compound; space group; case; theory; remark; result
diffusion of the pair of substitutional Zn and a vacancy on Si sites in bulk C11b MoSi2; -; -; r2SCAN; not checked against measurements; migration energy (Em) 0.64 eV
surface reaction CH₃OH* → CH₂OH* + H* over Ir(111) in the presence of 1.9 adsorbed acac groups per nm²; -; 1.61 nm² cell, acac: acetylacetonate; optB88-vdW//rev-vdW-DF2; the same calculation in rev-vdW-DF2 missed its lab check on clean surfaces' barriers; "forward activation barrier from the adsorbed reactant 0.74 eV; reverse reaction barrier with respect to separately adsorbed products 0.82 eV"
reaction SiH3CH3* → CH3* + SiH3* on Ni/Si-terminated NiSi(111) precovered with 1.9 dmap per nm²; -; 1.54 nm² cell, dmap: 1-dimethylamino-2-propoxide; optB88-vdW//rev-vdW-DF2; "the same calculation in rev-vdW-DF2 missed its lab check on clean surfaces' barriers; the layer has a lower arrangement that the search missed; a lower path, on which other bonds change too, may exist; the clean surface was searched harder than the layer; the clean surface's cell may differ in width"; change in apparent activation energy relative to the clean surface, both measured from the gas phase 0.48 eV
the reaction MoCp(CO)2(NO)* + O* → MoCp(CO)(NO)* + CO2* on Mo(110) precovered with 4.6 O per nm²; -; 1.75 nm² cell; r2SCAN+rVV10//rev-vdW-DF2; "the same calculation in rev-vdW-DF2 missed its lab check on clean surfaces' barriers; the barrier may be too high, as the path starts above the reactants' lowest state; the clean surface's cell may differ in width; the clean surface's value is doubtful"; change in apparent activation energy relative to the clean surface, both measured from the gas phase 1.16 eV
ordered Hf₀.₅Zr₀.₅O₂; P2₁; K_Zr, atomically ordered alloy; r2SCAN; this charge state isn't settled; Bader charge of the K atom in charge state +3 0.82 e
Si(100)-(2×1), with one H on each dimer atom; -; "band of the C-C stretch of CH2 bonded to C and Si (mixed with the rock of CH3 bonded to C; wag of CH2 bonded to C and Si; the higher in wavenumber of 2 such; one mode per cell) at the reacting site after the step Si-H* + Si(nPr)Cl3 → Si-Si(nPr)Cl2* + HCl, 1.2 nm² cell"; rev-vdW-DF2; "not checked against measurements; the product may have lower forms"; infrared band strength per cell for out-of-plane polarisation 0.0 km/mol
HfSiO4; I41/amd; Al on Si's site next to Ti on Hf's site, charge +1, spin 1, about C1 symmetry, nucleus: Si with 4 O at 1.60 to 1.65 Å, 3.47 Å from the atom with the most spin; DD-PBE0 on HSE06 geometries; the isotropic part lacks core polarization; "isotropic part of the ²⁹Si hyperfine tensor 7.32 MHz; ²⁹Si dipolar hyperfine coupling T (A∥ = a_iso + 2T) 0.28 MHz"
orthorhombic disilicon dinitride oxide (Si₂ON₂); Cmc2₁; Sr_Si; HSE06; the host's gap may be too narrow; "E(2+/0) - E_VBM 1.11 eV; E_CBM - E(2+/0) 5.49 eV; E(0/-) - E_VBM 1.74 eV; E_CBM - E(0/-) 4.86 eV"
antipolar Pbca Hf₀.₅Zr₀.₅O₂ co-doped with 3.12% Al and 3.12% Sc on the cation sublattice and charge-compensated by 1.56% vacancies on the O sublattice; -; 0 GPa, Hf₁₅Zr₁₅AlScO₆₃ quasirandom supercell, single configuration; LDA; not checked against measurements; relative energy with respect to the ferroelectric Pca2_1 phase -14.7 meV per formula unit
amorphous SiO₂ surface at a coverage of 4.1 OH per nm²; -; "C atom (in C3H7O2V; bonded to 3 H and C; one of 2 alike) of the adsorbed product of the step O-H* + O-VO(OiPr)2* → (O)2VO(OiPr)* + iPrOH (earlier: VO(OiPr)3 binds at O-H and loses OiPr as iPrOH), adsorbate coverage of 0.69 per nm²"; HSE06 ΔSCF on r2SCAN+rVV10 geometries; "not checked against measurements; one small patch, and a learned potential made the glass; the surface is metastable, as it has a lower form; the product may have lower forms"; core-level C 1s binding-energy shift (relative to C bonded to 3 H and C in gaseous VO(OiPr)3) 0.13 eV
gas-phase oxidative addition Ir(EtCp)(CO) + HCl → IrH(EtCp)Cl(CO); -; -; ωB97X-D3(BJ); -; "Cl–H distance in the product (broken bond) 2.67 Å; Cl-H Mayer BO (cleaved bond, product) 0.00; interatomic distance R(Ir-Cl) of the newly created bond in the product 2.35 Å; Ir–Cl Mayer bond order in the product (new bond) 0.76; interatomic distance R(Ir-H) of the newly created bond in the product 1.58 Å; Ir–H Mayer bond order in the product (new bond) 0.87"
silicon-rich a-SiN:H ([H] = 13 at.%, cell composition Si₅₂N₅₆H₁₆); -; reaction Si-H + H2 → Si-H + H2 of one molecule with one Si-H bond, avg. over 3 typical bond sites; PBE0-D3(BJ) on r2SCAN+rVV10 geometries; "the same calculation in r2SCAN+rVV10 missed its lab check on reaction energies; the glass is a bond-switching model; an exchange, so it measures only a rearrangement of the glass"; E_products − E_reactants (free molecule and empty glass as reactants, byproduct removed to the gas phase) 0.00 eV
(10-10) surface of AlN with one NH₂ group on each outermost aluminum atom and one hydrogen atom on each outermost nitrogen atom; -; "reaction N-AlMeCl* + H → N-AlCl* + CH4 (ligand's removal by a hydrogen atom; following N-H* + AlMe2Cl → N-AlMeCl* + CH4; the grafted Al is bonded to one N and one NH2 of the surface), 0.93 nm² surface cell"; RPBE//r2SCAN+rVV10; not checked against measurements; "energy change on reactant adsorption (adsorbed minus separated) 0.15 eV; net energy change from isolated reactants to isolated products -1.73 eV; energy change on going from infinitely separated reactants to surface-bound products, before any desorb -1.62 eV; ΔE for desorption of the volatile product -0.11 eV"
F_O defect in melt-quenched amorphous InGaZnO₄ (quench rate: 3 K/ps); -; O site coordinated by two Zn (2.02, 2.10 Å) and two In (2.07, 2.12 Å) in the pristine host, Fermi level at CBM, relative to ½F₂ and ½O₂; HISS; "a learned potential made the glass; not checked against measurements; one site in one model; includes a lasting rearrangement of the glass"; formation energy of the defect in the +1 charge state -0.77 eV
GaN(10-10), with one NH2 on each top Ga and one H on each top N, after adsorbing 2.0 HCl per nm²; -; removal of one surface atom as NH3(g), 0.99 nm² cell; rev-vdW-DF2//r2SCAN+rVV10; "not checked against measurements; an upper bound"; lowest removal energy found among the sites, with any ligands supplied by the surface 0.99 eV
gaseous AlBr2I; -; name: dibromoiodoaluminium; binary-encounter-Bethe (BEB) theory on G0W0 levels//ωB97X-D3(BJ); this method missed its lab check; peak value of the total electron ionisation cross-section Q_ion 16.4 Å²
ferroelectric o-phase (Pca21) ZrO₂ (001) layer between two grounded N-terminated WN (0001) contacts; -; single-domain film of 8 cation layers, sharp interfaces, WN (NiAs structure) strained to the film lattice, P relative to cubic fluorite; r2SCAN+rVV10; "this method missed its lab check; the electrode is strained by up to 6.8%; an electrode reconstructed; includes any change in the interface's bonding"; "n-type SBH difference between polarization states (away from minus toward the electrode) -2.09 eV; effective screening length λ_eff -0.112 Å"
bixbyite indium oxide; -; Ag_In, 6-fold O-coordinated In site, mean distance 2.19 Å, total magnetic moment 1 μB for q = +1 and 0 μB for q = 0, metastable configuration for q = +1; DD-r2SCAN; such barriers missed their lab check, and real ones can be far lower; "classical electron capture barrier at charge +1 from the configuration coordinate diagram 0.61 eV; Marcus-theory energy barrier to electron capture, initial charge +1 0.91 eV"
amorphous In-Ga-Zn oxide (In:Ga:Zn = 4:1:1); -; "O atom (neighbours Zn at 1.95 Å (which has 4 O), Zn at 1.99 Å (5 O), Zn at 2.13 Å (4 O), In at 2.14 Å (3 O); 3.32 Å from the defect) at an O vacancy with one H 4.2 Å away (charge 0; as H on metal; the missing O was bonded to 1 In and 2 Ga; the metals nearest to the vacant site are In at 1.9 Å, Zn at 2.0 Å, In at 2.4 Å, In at 2.5 Å and Ga at 3.4 Å)"; r2SCAN; "not checked against measurements; a learned potential made the glass; the structure isn't a minimum in HSE06; this form is never the stable one in HSE06"; "Fermi contact coupling A_iso of ¹⁷O -30.4 MHz; principal ¹⁷O HFCC (smallest in magnitude) -19.0 MHz; oxygen-17 principal hyperfine parameter A of intermediate magnitude -19.2 MHz; largest-magnitude ¹⁷O A-tensor principal component -52.9 MHz"
cubic yttrium oxide; -; (N_O + Si_Y) complex, charge +3, spin 1/2, on the Y site with 6 O at a mean 2.28 Å, about C1 symmetry, nucleus: O with 1 Si at 1.66 Å and 3 Y at 2.35 to 2.59 Å, 2.61 Å from the atom with the most spin; DD-PBE0 on HSE06 geometries; -; "¹⁷O A_iso -4.56 MHz; axial component of the ¹⁷O hyperfine tensor, (A∥ − A_iso)/2 -3.20 MHz; e²qQ/h for ¹⁷O -3.13 MHz; site spin magnetisation (Voronoi-cell integration) 0.017 electrons"
product complex for the gas-phase ligand-exchange reaction TaH₃(CH₃O)₂ + AlH₃ → TaH₄(CH₃O) + AlH₂(CH₃O); -; multiplicity = 1; PW6B95-D3(BJ)//ωB97X-D3(BJ); not checked against measurements; ΔH_298 with respect to the isolated reactants -146.6 kJ mol⁻¹
Ru(0001), with a full layer of H in fcc hollows; -; "N atom (in C12H31MoN4, which has no bond to the surface; bonded to H, 2 C and Mo) of reacted Mo(NtBu)2(NMe2)2 (turned into C12H31MoN4 (with H from the slab, with no bond to the surface)), coverage 0.63 per nm²"; r2SCAN on r2SCAN+rVV10 geometries; other products may be lower; Bader effective charge of nitrogen in the ground state -1.22 e
a Si dangling bond (backed by three Si) with added Cl near the interface of HfSiO4 on Si(001); -; 0.7 Å into the Si from interface 1, the upper (001) face of Si against HfSiO4; HSE06; "one site in one model; the site was built around H, so may be tight; a lower structure may be missing; not checked against measurements"; "detachment energy of chlorine as a free atom, with the charge state staying at 0 3.36 eV; Eb vs. free Cl atom (EF = EV of Si, positive if bound) 3.25 eV; BE relative to gas-phase atomic Cl (EF = (EC + EV)/2 of Si, positive = favorable binding) 3.36 eV; Cl binding energy with respect to the isolated atom, Fermi energy at the conduction-band edge of Si (positive if binding is favourable) 3.16 eV"
Be-doped antipolar orthorhombic Pbca Hf₀.₅Zr₀.₅O₂ with 3.12% Be on the cation sites and 1.56% charge-compensating O vacancies on the O sites; -; in-plane cell vectors of the polar phase's (001) plane scaled by -2% biaxial strain, own orientation of lowest energy, one special quasi-random Zr₁₆Hf₁₅BeO₆₃ cell; r2SCAN+rVV10; -; "effective coordination number of Be 3.0; mean Be bond length 1.573 Å; effective coordination number of Hf 6.7; mean Hf bond length 2.128 Å; effective coordination number of Zr 6.7; mean Zr bond length 2.146 Å"